## one Ga atom on free-standing monolayer 1H-MoTe2 with two Te vacancies, one in each face and as close as they can be
r2SCAN+rVV10 results
remark: not checked against measurements; a trap on the path costs more to leave; leaving the opening costs more
activation energy for penetration of the sheet from the site where it lands: 0.30 eV

## zinc-blende CdTe (F-43m), P on Te's site next to a vacancy of Te, in its lowest form at each charge
r²SCAN results
remark: not checked against measurements
defect relaxation volume in charge state +1 at EF = E_VBM: 8.9 Å^3
V_rel (q = +1, EF = CBM): 21.7 Å^3
minimum dE_f/dε over defect orientations for biaxial tensile strain in the (001) plane, q = +1, EF at the VBM: -20 meV/%
maximum dE_f/dε over defect orientations for biaxial tensile strain in the (001) plane, q = +1, EF at the VBM: -12 meV/%
strain derivative of the defect formation energy for uniaxial stress along [110] (tensile strain positive), charge state +1, EF at the VBM, minimum over defect orientations: -13 meV/%
max. dE_f/dε over orientations (uniaxial stress ∥ [110], tensile ε > 0, q = +1, EF = E_VBM): -6 meV/%

## rock-salt BaO with 1 Mg for Ba in 16 formula units, stress-free, space group R3m, pseudocubic axes a ≤ b ≤ c, single domain at 0 K and fixed strain
PBEsol results
remark: the same calculation in r2SCAN+rVV10 missed its lab check; the cell is polar, so this may be a frozen ferroelectric's response
directionally averaged static relative permittivity εr: 51.0
zero-frequency relative permittivity along a: 51.0
zero-frequency dielectric constant for E ∥ b: 51.0
static permittivity εc: 51.0

## monoclinic ZrO2 (P21/c, No. 14), zirconium-site calcium neighboring a vacancy on the oxygen sublattice (Ca_Zr–V_O), charge -1, spin 1/2, on the O site with 3 Zr at a mean 2.09 Å, about C1 symmetry, nucleus: Zr with 6 O at 2.04 to 2.26 Å, with the most spin
HSE06 results
remark: hardly checked against measurements for such a metal; much of the isotropic part may be the PAW potential's error; the isotropic part is numerically unsure by about 3 MHz; the orbital term is left out, and may be large; the isotropic part lacks core polarization
smallest-magnitude principal value of the ⁹¹Zr hyperfine tensor: -71.1 MHz
⁹¹Zr hyperfine interaction tensor eigenvalue of second-largest magnitude: -82.7 MHz
⁹¹Zr principal hyperfine coupling constant of largest magnitude: -125 MHz

## In-Ga-O in the amorphous phase (In:Ga at. ratio 1:5), O atom (bonded to 1 In and 2 Ga; 2.72 Å from the defect) at an O vacancy holding two H (charge +2; as one H on metal and a hydroxyl; the missing O was bonded to 1 In and 2 Ga; nearest metals Ga at 1.8 Å, Ga at 1.9 Å, In at 2.5 Å, Ga at 3.2 Å and Ga at 3.6 Å)
HSE06 on r2SCAN geometries results
remark: such values missed their lab check; a learned potential made the glass
¹⁷O quadrupolar coupling constant C_Q: 4.60 MHz

## sphalerite ZnTe, zinc-site antimony (Sb_Zn), net spin 1 μB at charge +2 and 0 μB at charge +1
HSE06 + one-dimensional multiphonon theory results
remark: other routes probably dominate; such values missed their lab check badly, and real capture can be far faster
σp(T = 300 K) for direct multiphonon capture of a hole at a defect of charge +1: 1.2e-19 cm²
σp(T = 150 K) for direct multiphonon capture of a hole at a defect of charge +1: 5.5e-20 cm²
σp(T = 450 K) for direct multiphonon capture of a hole at a defect of charge +1: 1.6e-19 cm²
hole trapping coefficient at 300 K via direct multiphonon emission, trap charge state +1 prior to capture: 1.7e-12 cm³/s
Ea(σp) near 300 K, q = +1 before capture: 0.02 eV

## SiH2CH3 adsorbed on Ru/Si-terminated CsCl-type RuSi(110) precovered with 8.2 CH3 per nm², 0.97 nm² cell
rev-vdW-DF2 results
remark: the surface itself rearranges; the layer rearranges into a higher form than its reference, and a lower one may exist
shortest Si(adsorbate)–Si(surface) bond length: 2.29 Å
closest Si(ads)–Ru(surf) contact: 2.40 Å
closest H(ads)–Ru(surf) contact: 1.66 Å
C–H bond length in the adsorbate: 1.10 Å
C–Si bond length in the adsorbate: 1.91 Å
Si–H bond length in the adsorbate: 1.83 Å

## O vacancy with 2 H atoms added near the interface between amorphous Al2O3 and β-Ga2O3(-201), 3.1 Å into the amorphous Al2O3 from interface 1
HSE06 results
remark: one site in one model; one charge is only metastable; the passivant doesn't stay bonded at the defect; its depth differs with its charge; this method missed its lab check
(+4/+3) charge transition level above the VBM of β-Ga2O3: 5.00 eV

## S at the Σ11 (113)[1-10] symmetric tilt grain boundary of fcc Ag, one solute atom per 0.70 nm²
r²SCAN results
remark: not checked against measurements
segregation energy to the free surface, referenced to a substitutional solute in bulk Ag, most favourable site on either fracture surface (negative favours segregation): -1.35 eV

## Si(NH2)2F-NHSiH3 + NH4⁺/HF2⁻ reaction in water (Si–N cleavage, silicon nitride cluster model), 3 further explicit waters, etchant at 1 mol/L, its parts already together, an alternative to the lowest path found, associative path
ωB97M-V/SMD//B3LYP-D4 results
remark: this method missed its lab check; ωB97M-V's Si-N barriers are far below those from measured etch rates
largest free energy barrier at 25 °C measured from the reactants or any preceding minimum: 57.4 kJ/mol

## amorphous In-Ga oxide (In:Ga = 3:1), In atom (bonded to 6 O at 2.12 to 2.39 Å), defect-free, quenched sample 5
HSE06 on r2SCAN geometries results
remark: such values missed their lab check, which had only other elements; a learned potential made the glass; the sign means little, as η is near 1
¹¹⁵In C_Q: 207 MHz

## the reaction Ni(CH2CHCH2)(Cp)* → Ni(CH2CCH2)(Cp)* + H* on Ni-terminated δ-Ni2Si(100) (axes b < a < c) precovered with 13.4 Si per nm², 1.05 nm² cell
rev-vdW-DF2 results
remark: this method missed its lab check on clean surfaces' barriers; the surface itself rearranges
activation energy (Ea) relative to the adsorbed reactant state: 2.47 eV
energy of the activated complex relative to the reactant in the gas phase: 0.20 eV

## amorphous In2O3 (a-In2O3), metal with a share of the trapped electrons at an O vacancy (charge 0)
r²SCAN results
remark: such values missed their lab check, which had only other elements; a learned potential made the glass; most sites may ionize in a larger cell; some sites aren't minima in HSE06; some sites include a lasting rearrangement of the glass
unsigned ¹¹⁵In QCC (C_Q), avg. of 37 In sites: 206 MHz
smallest absolute ¹¹⁵In quadrupole coupling constant C_Q among 37 sites where the atom is In: 69 MHz
maximum magnitude of the ¹¹⁵In quadrupolar coupling constant C_Q over 37 In sites: 446 MHz
1σ spread in the magnitude of C_Q(¹¹⁵In) across 37 In sites: 77 MHz
site-averaged magnitude of C_Q for ¹¹⁵In coordinated to 3 O (5 sites): 252 MHz
site-averaged magnitude of C_Q for ¹¹⁵In coordinated to 4 O (21 sites): 214 MHz

## gas-phase dissociation PtHMe(cod) → PtH(cod) + CH3, cod: 1,5-cyclooctadiene
ωB97M-V//ωB97X-D3(BJ) results
remark: not checked against measurements
dissociation energy at 0 K: 3.08 eV

## Ga-Zn-O in the amorphous phase (Ga:Zn at. ratio 5:1), Zn atom (bonded to 4 O; 3.57 Å from the defect) at an O vacancy holding two H (charge +2; as one H on metal and a hydroxyl; the missing O was bonded to 3 Ga; nearest metals Ga at 1.8 Å, Ga at 2.0 Å, Ga at 2.2 Å, Ga at 3.1 Å and Zn at 3.6 Å)
LAK on r2SCAN geometries results
remark: such values missed their lab check; a learned potential made the glass
nuclear quadrupole coupling constant C_Q of ⁶⁷Zn: -25.6 MHz

## amorphous SiO2 capped with amorphous Al2O3, O atom (bonded to 2 Si at 1.61 to 1.62 Å with an angle of 124°; 5.2 Å from the defect's centre; 2.7 Å into the amorphous SiO2 from the interface) at an O vacancy (charge 0; 0.5 Å into the amorphous Al2O3 from the interface) in a stack
HSE06 results
remark: one small model of the interface
ground-state intrinsic atomic orbital (IAO) charge on the oxygen atom: -0.92 e

## monoclinic BiSbTe3 (P2/m, No. 10), antimony-site iridium (Ir_Sb), an ordered alloy
r2SCAN+rVV10 results
Q_Bader(Ir), q = 0: -0.21 e

## In-Zn-O in the amorphous phase (In:Zn at. ratio 1:3), O atom (bonded to 4 Zn; 2.83 Å from the defect) at an O vacancy holding two H (charge 0; as two H on metals; the missing O was bonded to 3 In and 1 Zn; nearest metals In at 1.7 Å, Zn at 2.3 Å, In at 2.4 Å, In at 2.7 Å and In at 3.6 Å)
r²SCAN results
remark: not checked against measurements; a learned potential made the glass; with the core hole its sign may differ
initial-state O 1s core-level binding energy shift relative to the O average in the defect-free film: -0.15 eV
change in the atom's initial-state O 1s binding energy on introducing the defect: 0.10 eV

## wurtzite AlN (P63mc), Hf on Al's site next to Y on Al's site, charge 0, spin 1/2, about C1 symmetry, nucleus: Al with 4 N at 1.86 to 1.90 Å, 3.14 Å from the atom with the most spin
HSE06 results
remark: the isotropic part lacks core polarization
aluminum-27 A-tensor principal value closest to zero: 13.8 MHz
²⁷Al principal hyperfine constant Aii (middle in magnitude): 14.2 MHz
²⁷Al principal hyperfine constant Aii (largest in magnitude): 16.5 MHz

## InGaZnO4 in a low-density amorphous state at 5.24 g/cm³, In atom (neighbours O at 2.08, 2.08, 2.17, 2.21, 2.22 and 2.48 Å; nearest metal Ga at 3.02 Å; 3.45 Å from the defect) at an O vacancy holding one H (charge 0; as H on metal; the missing O was bonded to 2 In and 1 Ga; nearest metals Ga at 2.0 Å, In at 2.3 Å, In at 2.9 Å, Ga at 3.0 Å and In at 3.5 Å)
HSE06 on r2SCAN geometries results
remark: not checked against measurements; a learned potential made the glass; it may ionize in a larger cell; this method's Ga and In couplings were 30 to 70% too small in two measured radicals; the isotropic part lacks core polarization; this form is never the stable one in HSE06
A_iso(¹¹⁵In): 200 MHz
principal value of A(¹¹⁵In) with the smallest magnitude: 197 MHz
¹¹⁵In hyperfine coupling tensor principal component (intermediate in magnitude): 197 MHz
largest-magnitude eigenvalue of the In-115 hyperfine matrix: 205 MHz

## aqueous-phase oxidation by the ClO⁻ anion of the Si–H bond in SiGe modeled as a Si(GeH3)3–H cluster, 3 further explicit waters, etchant at 1 mol/L, an alternative to the lowest path found, one-step oxidation
LC-ωPBE-D3(BJ)/SMD//B3LYP-D4 results
remark: this method missed its lab check; only the oxidant's O transfer was searched, and its Cl transfer may be much faster
largest free energy barrier at 25 °C measured from the reactants or any preceding minimum: 131.5 kJ/mol

## cubic ordered Mg0.125Zn0.875Se (F-43m, No. 216), selenium-site arsenic (As_Se), an ordered alloy, on the 16e site with 4 Zn neighbours at a mean 2.47 Å
r²SCAN results
number of unpaired spins in charge state +1: 0.0
number of unpaired spins in charge state 0: 1
number of unpaired spins in charge state -1: 0.0
on-site magnetic moment of As in the 0 charge state, integrated over the PAW sphere: 0.21 μB

## zinc blende AlN with Mg on 12.5% of the cation sites and Ge on 12.5% of the cation sites, stress-free, one quasi-random Al36Mg6Ge6N48 cell
r²SCAN results
remark: not checked against measurements
total energy difference with respect to the wurtzite phase: 12.2 meV per formula unit

## corundum (Al2O3), aluminum-site germanium neighboring aluminum-site zirconium (Ge_Al–Zr_Al), charge +1, spin 1/2, about C3 symmetry, nucleus: Al with 6 O at 1.83 to 1.98 Å, 3.41 Å from the atom with the most spin, mean of 3 alike
DD-PBE0 on HSE06 geometries results
remark: this charge is never the stable one
²⁷Al quadrupolar coupling constant: 2.92 MHz
N↑ − N↓ in the atom's Voronoi cell: 0.002 electrons